DFT results

antiparallel bilayer of GaSe-type AlS on GaS in AbbA AccA stacking, stacking written from the bottom layer up, anion sites capitalized, lattice mismatch fully accommodated by strain by rev-vdW-DF2 (remark: not checked against measurements) -> energy relative to AbbA BaaB stacking 59.98 meV per unit cell, interlayer spacing between the facing atomic planes 3.723 Å, electrostatic potential step (vacuum above minus below) 8.9 mV